| Formula | Case | Functional | Remark | Vertical level above valence band of amorphous InGaZn4O7 (charge +1 to 0) [eV] | Relaxation energy after the vertical transition (charge +1 to 0) [eV] | Mass-weighted displacement ΔQ between the charge states (+1/0) [amu^½ Å] |
|---|---|---|---|---|---|---|
| interstitial oxygen near the interface between amorphous HfO2 and the underlying amorphous InGaZn4O7 | a-HfO2 side, 2.4 Å from interface 1, nearest neighbors 3 Hf and 1 O (q = +2), 4 Hf (q = -2) | DFT-HSE06 | one site in one model; a metastable level; the glass itself may hold the carrier; the defect moves or rebonds away from this site; its depth differs with its charge; this method missed its lab check; includes rebonding | 3.24 | 2.76 | 27.7 |